{"compound": "NiPt2W", "space_group": "I4/mmm", "system": "(100) surface plane, 7.6 Å film", "method": "MACE-MPA-0 (machine-learned potential)", "surface energy [J/m²]": 2.29}
{"compound": "In5P2As3", "space_group": "C2", "system": "(100) surface plane, 14.2 Å film", "method": "PBEsol", "surface energy [J/m²]": 0.82}
{"compound": "GaInTe3", "space_group": "P21/c", "system": "(001) surface plane, 11.0 Å film", "method": "PET-OMAD-S (machine-learned potential)", "surface energy [J/m²]": 0.30}
{"compound": "Cr2GdSi2", "space_group": "I4/mmm", "system": "(100) surface plane, 7.6 Å film", "method": "PBEsol", "remark": "doubtful: the cells may be in different spin or electronic states, so their differences needn't come from the stated change", "surface energy [J/m²]": 2.12}
{"compound": "Nb8TaTi2", "space_group": "C2/m", "system": "(001) surface plane, 12.3 Å film", "method": "BEEF-vdW", "remark": "doubtful: it includes the strain energy of another functional's geometry", "surface energy [J/m²]": 2.33}
{"compound": "NaGeP", "space_group": "P63mc", "system": "(11-20) surface plane, 9.0 Å film", "method": "r2SCAN+rVV10", "surface energy [J/m²]": 0.91}
{"compound": "Zn2Rh5Ti", "space_group": "I4/mmm", "system": "(100) surface plane, 3.9 Å film", "method": "r2SCAN", "surface energy [J/m²]": 2.28}
{"compound": "Zr2C", "space_group": "R-3m", "system": "(11-20) surface, 5.0 Å film", "method": "SevenNet-l3i5 (machine-learned potential)", "surface energy [J/m²]": 1.82}
{"compound": "TaZr3C2N2", "space_group": "R-3m", "system": "(11-20) surface plane, 6.4 Å film", "method": "PBEsol", "surface energy [J/m²]": 3.25}
{"compound": "Ga2Pd3Mg3", "space_group": "Cmcm", "system": "(110) surface plane, 7.7 Å film", "method": "r2SCAN-L", "remark": "doubtful: it includes the strain energy of another functional's geometry", "surface energy [J/m²]": 1.02}
{"compound": "ZnCaAs", "space_group": "C2/m", "system": "(010) surface plane, 8.4 Å film", "method": "HSE06", "surface energy [J/m²]": 0.65}
{"compound": "CoAc4Cl5", "space_group": "Immm", "system": "(100) surface plane, 6.0 Å film", "method": "PBEsol", "surface energy [J/m²]": 0.57}
{"compound": "Al4GaY5", "space_group": "P4/mmm", "system": "(110) surface plane, 10.1 Å film", "method": "LDA", "remark": "doubtful: it includes the strain energy of another functional's geometry", "surface energy [J/m²]": 1.34}
{"compound": "Mo3CrC2N2", "space_group": "P3m1", "system": "(11-20) surface plane, 4.2 Å film", "method": "r2SCAN+rVV10", "remark": "doubtful: it includes the strain energy of another functional's geometry", "surface energy [J/m²]": 3.37}
{"compound": "Al4Ga2La", "space_group": "Cmmm", "system": "(100) surface plane, 10.6 Å film", "method": "PBEsol", "surface energy [J/m²]": 0.98}
{"compound": "BaTlSb", "space_group": "P63mc", "system": "(10-10) surface, 16.7 Å film", "method": "r2SCAN", "remark": "doubtful: it includes the strain energy of another functional's geometry", "surface energy [J/m²]": 0.68}
{"compound": "Bi2La3Te", "space_group": "Immm", "system": "(001) surface plane, 13.8 Å film", "method": "optPBE-vdW", "remark": "doubtful: it includes the strain energy of another functional's geometry", "surface energy [J/m²]": 1.05}
{"compound": "AlMn2O6", "space_group": "P-31m", "system": "(10-10) surface plane, 4.1 Å film", "method": "HSE06", "remark": "doubtful: it includes the strain energy of another functional's geometry", "surface energy [J/m²]": 2.16}
{"compound": "CoNbGe", "space_group": "F-43m", "system": "(110) surface plane, 10.0 Å film", "method": "HSE06", "remark": "doubtful: it includes the strain energy of another functional's geometry", "surface energy [J/m²]": 2.76}
{"compound": "Sn4CuNi2", "space_group": "R-3m", "system": "(10-11) surface plane, 3.6 Å film", "method": "HSE06", "remark": "doubtful: it includes the strain energy of another functional's geometry", "surface energy [J/m²]": 0.82}
{"compound": "BaO6Cl2", "space_group": "Fdd2", "system": "(010) surface, 13.3 Å film", "method": "HSE06", "surface energy [J/m²]": 0.17}
{"compound": "ZnCa5O6", "space_group": "C2/m", "system": "(010) surface plane, 5.0 Å film", "method": "r2SCAN+D3(BJ)", "surface energy [J/m²]": 1.93}
{"compound": "matlockite-type BaFCl", "system": "(100) surface plane, 10.9 Å film", "method": "r2SCAN", "surface energy [J/m²]": 0.51}
{"compound": "ZrPt7Ge2", "space_group": "I4/mmm", "system": "(100) surface, 8.0 Å film", "method": "MACE-MPA-0 (machine-learned potential)", "surface energy [J/m²]": 1.68}
{"compound": "Sc2TeSe", "space_group": "P63/mmc", "system": "(11-20) surface plane, 3.9 Å film", "method": "HSE06", "remark": "doubtful: it includes the strain energy of another functional's geometry", "surface energy [J/m²]": 0.55}
{"compound": "Y3AsS2", "space_group": "Immm", "system": "(100) surface plane, 3.9 Å film", "method": "mBEEF", "remark": "doubtful: it includes the strain energy of another functional's geometry", "surface energy [J/m²]": 1.06}
{"compound": "Al3Ni2CoRu2", "space_group": "R3m", "system": "(11-20) surface plane, 8.2 Å film", "method": "r2SCAN", "surface energy [J/m²]": 2.15}
{"compound": "GeO2", "space_group": "Pnma", "system": "(001) surface plane, 12.2 Å film", "method": "optB86b-vdW", "remark": "doubtful: it includes the strain energy of another functional's geometry", "surface energy [J/m²]": 1.48}
{"compound": "BiSc2La2Sb", "space_group": "I4mm", "system": "(100) surface plane, 6.8 Å film", "method": "PBEsol", "surface energy [J/m²]": 1.05}
{"compound": "W5NbTa2", "space_group": "I4/mmm", "system": "(100) surface plane, 11.3 Å film", "method": "PBEsol", "surface energy [J/m²]": 3.27}
{"compound": "SnMgK2Te4", "space_group": "I-42m", "system": "(100) surface plane, 12.8 Å film", "method": "SOGGA", "surface energy [J/m²]": 0.22}
{"compound": "TiV2O5", "space_group": "Cmcm", "system": "(001) surface plane, 9.7 Å film", "method": "HSE06", "surface energy [J/m²]": 1.15}